DFT results

YAG (Y₃Al₅O₁₂), chromium incorporated on the aluminum sublattice (Cr_Al), 16a site at x = 0, y = 0, z = 0, growth conditions giving the lowest defect formation energy; r2SCAN with HSE06 band edges; formation energy at the VBM for charge state +3: -2.95 eV; formation energy at the VBM for charge state +2: -2.90 eV; formation energy at the VBM for charge state +1: -1.99 eV; formation energy at the VBM for charge state 0: 0.06 eV; formation energy at the VBM for charge state -1: 6.16 eV
corundum Al₂O₃ in #167, interstitial nickel (Niᵢ) diffusion, charge state 0; HSE; 3D migration barrier: 1.50 eV
Bi₂O₂S in #58; r²SCAN; distance to the convex hull: 0.0 meV per atom; cohesion energy: 3.68 eV per atom; density ρ: 8.87 g cm⁻³; SOC-corrected formation energy: -0.865 eV per atom
In₂Te₃(010) surface in #44, top layer a half-occupied layer of Te, then Te and In, from the bulk band edges; HSE; conduction band minimum below the vacuum level: 4.58 eV
marcasite-type FeP₂(010) surface in #58, top layer P, then Fe, from the bulk band edges; HSE; conduction band minimum below the vacuum level: 4.80 eV
InF(100) surface in #129, top layer a half-occupied layer of InF, then InF; r2SCAN+rVV10; surface formation energy: 0.37 J/m^2
SbTeSe₄ in #10; r2SCAN+rVV10; interlayer distance in the bulk crystal: 6.20 Å; shortest interlayer contact distance d_min: 3.54 Å
Ga₂₇As₂₆N in #1, gallium monovacancy (V_Ga), 1a site at x = 0.52, y = 0.04, z = 0.84, growth conditions giving the lowest defect formation energy; r2SCAN with HSE06 band edges; formation energy with the Fermi level at midgap: 3.30 eV